Simulation summary

YLuNi2Sb2 in P-4m2, #115 was studied in HSE, where its theoretical band gap equals 0.4 eV.